DFT results

amidinate ligand loss Al(Me-amd)Cl₂* → AlCl₂* + Me-amd* on mixed Al/Rh-terminated RhAl(110), Me-amd: N,N'-dimethylacetamidinate | r²SCAN+rVV10//rev-vdW-DF2 (remark: this method puts whole depositions too far uphill) | ΔE_rxn (species adsorbed separately) 0.27 eV
uncovered monoclinic HfO₂ (1̄11), etch step SF6(g) → 3 F (each on 1 Hf) + SF3 (near the surface, with no covalent bond to it), where the SF3 is held as a cation (SF6 breaking its S-F bond), lateral cell area of 1.31 nm² | RPBE//r²SCAN+rVV10 (remark: not checked against measurements; its electronic state is in doubt; the path was followed in a higher electronic state) | reaction energy with the separated reactants as the zero of energy 0.10 eV
methyl-terminated amorphous SiO₂ with residual OH (2.8 Si-CH₃ and 1.4 OH per nm²), a model of SiOCH, reaction OH* + pyrrole → NC4H4* + H2O, lateral cell area: 1.45 nm² | rev-vdW-DF2//r²SCAN+rVV10 (remark: not checked against measurements; one patch of a glass that a learned potential made; the slab may have a lower form) | adsorbed-product state energy with respect to the isolated reactants 0.04 eV | overall energy change of reaction from isolated reactants to isolated products 0.37 eV | reaction energy for desorption of the gaseous product 0.33 eV
Mo(110) (clean surface), reaction Mo(CO)6 → Mo(CO)5* + CO* at a full inhibitor layer of C6H6 (bound by C6H6 → C6H5* + ½ H2; 2.6 per nm²), lateral cell area: 1.54 nm² | optB88-vdW//r²SCAN+rVV10 (remark: not checked against measurements; the inhibitors move aside, over an unknown barrier) | adsorbed-product state energy with respect to the isolated reactants -1.67 eV
Ru(0001) (clean surface), reaction RuO4 → RuO3* + O* at a full inhibitor layer of aniline (bound by aniline → C6H6N* + ½ H2; 1.9 per nm²), less one molecule per cell,, lateral cell area: 1.57 nm² | rev-vdW-DF2//r²SCAN+rVV10 (remark: not checked against measurements; its electronic state is in doubt) | adsorbed-product state energy with respect to the isolated reactants -4.78 eV
a-Al₂O₃ with a surface OH coverage of 7.2 per nm², reaction O-H* + AlMe2(OiPr) → O-AlMe2* + iPrOH (AlMe2(OiPr) = isopropoxodimethylaluminium) at a full inhibitor layer of acetylacetone (enol) (bound by Hacac + OH* → C5H7O2* + H2O; 3.6 per nm²), less one molecule per cell,, lateral cell area: 1.11 nm² | optB88-vdW//r²SCAN+rVV10 (remark: not checked against measurements; one patch of a glass that a learned potential made; the slab has a lower form) | overall energy change of reaction from isolated reactants to isolated products -0.92 eV
a-InGaZnO₄ with a surface OH coverage of 6.9 per nm², reaction [C4H9S]* + Hf(NMe2)4 → NMe2* + [C4H9S]Hf(NMe2)3 (Hf(NMe2)4 = tetrakis(dimethylamido)hafnium) at a full inhibitor layer of butanethiol (bound by BuSH + OH* → C4H9S* + H2O; 5.2 per nm²), lateral cell area: 1.16 nm² | HSE06-D3(BJ)//r²SCAN+rVV10 (remark: not checked against measurements; one patch of a glass that a learned potential made; the slab has a lower form) | adsorbed-product state energy with respect to the isolated reactants 0.38 eV
reaction Al(EtCp)Cl2* → AlCl2* + (EtCp)* on Al/Ni-terminated NiAl(110) | RPBE//rev-vdW-DF2 (remark: this method puts whole depositions too far uphill) | ΔE_rxn (species adsorbed separately) 0.22 eV